Crystal & Symmetry & Case & Method & Remark & Formation energy with Fermi level in mid gap [eV] \\
\hline
TlLuTe2 & R-3m & Lu vacancy, in the growth that favours it most & r²SCAN+rVV10 with HSE06 band edges & - & -1.37 \\
CaBi$_2$O$_4$ & C2/m, No. 12 & native bismuth interstitial, defect formation energy minimized over growth conditions & r²SCAN with HSE06 band edges & further charges may be stable & 0.39 \\
BaCaMgAsP & Cmc2$_1$, No. 36 & terbium substitutional on calcium, defect formation energy minimized over growth conditions & r²SCAN+rVV10 with HSE06 band edges & further charges may be stable & 0.05 \\
kesterite Cu$_2$ZnSnSe$_4$ & - & antisite tin on the zinc sublattice, defect formation energy minimized over growth conditions & r²SCAN with HSE06 band edges & further charges may be stable & 0.82 \\
LaSiBO5 & P31 & Mg on La's site, in the growth that favours it most & r²SCAN with HSE06 band edges & further charges may be stable & 0.89 \\
MgB$_4$ & Pnma, No. 62 & hydrogen interstitial, defect formation energy minimized over growth conditions & r²SCAN with HSE06 band edges & further charges may be stable & 2.25 \\
θ-Al$_2$O$_3$ & - & sulfur substitutional on oxygen, Wyckoff 4i, x = 0.16, y = 0, z = 0.61, growth conditions giving the defect its lowest formation energy & r²SCAN with HSE06 band edges & further charges may be stable & 1.57 \\
beta-Ga2O3 & C2/m & Pr on Ga's site, site 4i at 0.34 0 0.19, in the growth that favours it most & r²SCAN with HSE06 band edges & - & 2.36 \\